Li4HCl3 [Pm-3m] / GGA-PBEsol (remark: doubtful: the cell and its end members may not have kept one structure) / enthalpy of mixing ΔH_mix from the Fm-3m end members LiCl and LiH: 73.78 meV atom⁻¹
Li4H3Cl [Pm-3m, #221] / r²SCAN+rVV10 (remark: doubtful: it includes the strain energy of another functional's geometry) / enthalpy of mixing ΔH_mix from the Fm-3m end members LiCl and LiH: 129.7 meV atom⁻¹